Within ωB97M-V//ωB97X-D3(BJ), the gas-phase dissociative electron attachment e⁻ + InMe(OSiH3) → In(OSiH3)⁻ + CH3 (remark: not checked against measurements) is found to have an E$_{th}$ (thermochemical, 0 K) of 0.24 eV.